[ωB97M-V/C-PCM//B3LYP-D4] the aqueous cleavage of the In-O bond of In(OH)2(H2O)-OIn(OH)2(H2O) (a cluster model of In2O3) by H2O2 (keeping its O-O bond), 3 further explicit waters, etchant at 1 mol/L, a path on which the metal first binds the new group (remark: this method missed its lab check; the change with temperature is unreliable; the metal has fewer neighbors than in many solids, so may react far more easily than its film; the metal may hold too few waters; ωB97M-V's barriers on metals are below measured ones; forms with a further bridge, which can be much lower, were left out): log10(k_Eyring/s⁻¹) per bond at 80 °C with 1 mol/L etchant = 6.7